| crystal | space group | functional | E_form [eV atom⁻¹] | expt. |
|---|---|---|---|---|
| trigonal Mo4S4SeTe3 | P3m1 | PET-OMat-S+D3(BJ) (machine-learned potential) | -0.64 | - |
| monoclinic ZnP2 | - | GGA-PBE | -0.26 | ZnP2 (tetragonal, P41212): formation enthalpy -101.7 kJ/mol (298 K) |